Simulation summary

At the DFT-r2SCAN level, the YVO<sub>3</sub> (100) surface (Pnma) (11.2 Å film) shows an IP of 3.62 eV.

According to DFT (LDA), a two-dimensional (2D) nanosheet of HfSn<sub>2</sub>Se<sub>6</sub> (P-31m) (1 layer) has an IP of 6.21 eV.

At the DFT (LDA) level, the magnesium nitride (11-20) surface (R-3c) (8.1 Å film) shows an IP of 2.75 eV.

At the DFT-PBEsol level, the YInSe<sub>3</sub> (100) surface (P2<sub>1</sub>/m) (13.9 Å film) shows an IP of 5.55 eV.

At the DFT-HSE06 level, the MgHg<sub>2</sub>SSe<sub>2</sub> (010) surface (Cmc2<sub>1</sub>) (10.9 Å film) shows an IP of 6.20 eV.

According to DFT-PBEsol, the indium(III) sulfide (010) surface (Fddd) (5.4 Å film) has an IP of 6.27 eV.

According to optB86b-vdW, the TiSi<sub>2</sub>C<sub>3</sub> (100) surface (Imm2) (9.4 Å film) has an IP of 4.86 eV.

At the DFT-HSE06 level, the GaBN<sub>2</sub> (11-20) surface (P3m1) (8.6 Å film) shows an IP of 5.79 eV.